Simulation summary

r2SCAN+rVV10 predicts that CF3COOH adsorbed on hydroxylated monoclinic ZrO2(-111), with 4.5 bridging OH per nm² (coverage 0.75 per nm², intact) (remark: at best metastable, as a reacted form is lower in r2SCAN+rVV10; a bond of the surface opens) has a net Bader charge on the adsorbate of -0.23 e and a vacuum level shift on adsorption of 0.42 eV. HSE06 ΔSCF on r2SCAN+rVV10 geometries gives a Cl atom (bonded to C of the surface) of reacted Cl2 (split into CH3Cl (with CH3 from the slab, with no bond to the surface) and Cl (on Si)) on amorphous SiO2 surface with Si-CH3 species at an areal density of 4.1 nm⁻² (coverage 0.69 per nm²) (remark: its lab check passed, but had no case like this; one small patch, and a learned potential made the glass; other products may be lower) a core-level Cl 2p3/2 binding energy (from the vacuum level of the adsorbate-free surface, calibrated to one measured line) of 205.02 eV. HSE06 on r2SCAN+rVV10 geometries gives rock salt AlN with In on 25% of the cation sites (stress-free, one quasi-random Al36In12N48 cell) (remark: not checked against measurements) a highest filled level relative to the wurtzite phase's (aligned at the anions) of 0.58 eV and a lowest empty level relative to the wurtzite phase's (aligned at the anions) of 1.25 eV. HSE06 on r2SCAN geometries gives an O atom (neighbours Ga at 1.80 Å (which has 3 O), Zn at 1.94 Å (4 O), Zn at 2.00 Å (5 O); 3.05 Å from the defect) at an O vacancy (charge +1; the missing O was bonded to 2 Ga and 1 Zn; nearest metals Ga at 1.4 Å, Ga at 1.7 Å, Zn at 2.6 Å, Zn at 3.1 Å and Zn at 3.2 Å) in amorphous Ga-Zn-O with Ga:Zn = 1:5 (remark: not checked against measurements; a learned potential made the glass; the structure isn't a minimum in HSE06; this form is never the stable one in HSE06) an isotropic ¹⁷O hyperfine coupling of -16.6 MHz, a principal ¹⁷O hyperfine value (smallest in size) of -3.7 MHz, a principal ¹⁷O hyperfine value (middle in size) of -3.9 MHz and a principal ¹⁷O hyperfine value (largest in size) of -42.3 MHz. rev-vdW-DF2 gives Al(CH3CH(CH2)CH3)2(acac) adsorbed on Al-terminated RuAl(100) (acac: acetylacetonate) a zero-point energy change on adsorption of -0.05 eV, a net Bader charge on the adsorbate of -1.90 e, a work function change on adsorption (one adsorbate per 1.61 nm²) of 0.07 eV and a highest harmonic wavenumber of the adsorbate of 3049 cm-1. PBEsol on HSE06 geometries gives a copper-for-titanium substitution in anatase (TiO2) (charge -2, spin 1/2, about C2v symmetry) a net spin on all the Cu atoms of 0.60 electrons, a net spin on all the O atoms of 0.33 electrons and a net spin on all the Ti atoms of 0.06 electrons. r2SCAN-D4//ωB97X-D3(BJ) predicts that the gas-phase dissociative ionization e⁻ + AlMe(NMe2)2 → Al(NMe2)2⁺ + CH3 + 2 e⁻ (remark: not checked against measurements) has a thermochemical threshold energy at 0 K of 9.73 eV. transition-state theory on optB88-vdW//r2SCAN+rVV10 (no better than guessing on published processes) gives the initial uptake of (1-ethyl-1,4-cyclohexadiene)(ethylbenzene)ruthenium after the inhibitor butylphosphonic acid (100 Pa; a full layer wherever it stays) on Ru(0001) (bare) versus SiOCH, represented by methylated amorphous SiO2 with 2.8 Si–CH3 and 1.4 OH per nm² (precursor at 10 Pa) (remark: r2SCAN+rVV10 missed its lab check on sticking probabilities; first steps on ideal surfaces, not a film's selectivity; one patch of a glass that a learned potential made; the limits are for a further step that takes 1 s or no time; the slab may have a lower form; this approach missed its lab check on selectivity; uptake on Ru(0001) may be too low; uptake on SiOCH may be too low) a lower limit of log10 of the uptake rate on Ru(0001) over that on SiOCH (150 °C) of -61.0, a lower limit of log10 of the uptake rate on Ru(0001) over that on SiOCH (250 °C) of -48.9, a upper limit of log10 of the uptake rate on Ru(0001) over that on SiOCH (150 °C) of -57.5 and a upper limit of log10 of the uptake rate on Ru(0001) over that on SiOCH (250 °C) of -43.5. transition-state theory on r2SCAN-D4//PBE0-D3(BJ) predicts that the gas-phase reaction Zr(NEt2)4 + HF → ZrF(NEt2)3 + HNEt2 (remark: not checked against measurements; the reactants first form a complex; the barrier from the reactants' complex may be much higher) has a log10 of the rate per molecule in s⁻¹ under 100 Pa of the co-reactant (300 °C) of 6.8 and a log10 of the rate per molecule in s⁻¹ under 100 Pa of the co-reactant (400 °C) of 6.0. ωB97M-V//ωB97X-D3(BJ) gives the gas-phase dissociation GeHMe3⁺ → GeHMe2⁺ + CH3 (remark: not checked against measurements) a dissociation energy at 0 K of 0.81 eV. ωB97M-V//PBE0-D3(BJ) predicts that the gas-phase reaction Ta(iPr)F4 → TaHF4 + propene (remark: not checked against measurements) has an activation enthalpy at 298 K (one step) of 134.7 kJ/mol, a Gibbs energy of activation at 298 K and 1 bar (one step) of 140 kJ/mol, a Gibbs energy of activation at 500 K and 1 bar (one step) of 144 kJ/mol and a Gibbs energy of activation at 700 K and 1 bar (one step) of 148 kJ/mol. r2SCAN-D4//ωB97X-D3(BJ) gives the CrO2Cl + Cl channel of gas-phase CrO2Cl2 dissociation (remark: not checked against measurements; the double hybrid and the other functionals disagree) a bond dissociation energy at 0 K of 3.41 eV. HSEsol predicts that Ca on Ga's site in wurtzite GaN in P63mc (in its lowest form at each charge) (remark: not checked against measurements) has a lowest principal value of the elastic dipole (positive if it expands the crystal) (charge 0) of 12.1 eV, a middle principal value of the elastic dipole (positive if it expands the crystal) (charge 0) of 15.2 eV and a highest principal value of the elastic dipole (positive if it expands the crystal) (charge 0) of 15.3 eV. r2SCAN+rVV10 gives the ligand transfer O* + Hhfac → O-H* + hfac*, which hands hfac to a top Mo atom (originally bonded to 6 O) on clean α-MoO3(010) surface (1.29 nm² cell) (remark: the slab may be too thin) a zero-point correction to the adsorption energy before reaction of 0 eV. HSE06 on r2SCAN geometries gives an O atom (bonded to 3 In; 2.68 Å from the defect) at an O vacancy (charge 0; the missing O was bonded to 3 In; nearest metals In at 1.5 Å, In at 1.9 Å, In at 2.9 Å, In at 3.5 Å and In at 3.7 Å) in amorphous 4:1:1 indium-gallium-zinc oxide (remark: such values missed their lab check; a learned potential made the glass; the structure isn't a minimum in HSE06) a quadrupole coupling C_Q of ¹⁷O of 4.85 MHz. RPBE//rev-vdW-DF2 gives SiCl2SiCl3 on Si-terminated TiSi(210) (b < c < a setting) (remark: the same calculation in rev-vdW-DF2 missed its lab check) a formation energy (against HCl(g), SiH4(g) and H2(g)) of -3.92 eV.